Simulation summary

We ran DFT (LDA) on GeSiTi in F222, orthorhombic and found that its near-Fermi-level density of states (DOS, window half-width ≈ 0.4 eV) is 0.375 states/eV per atom.

When CdCrTe2 in R3m is calculated with DFT-PBE, the net spin moment is 1.00 μ_B/atom.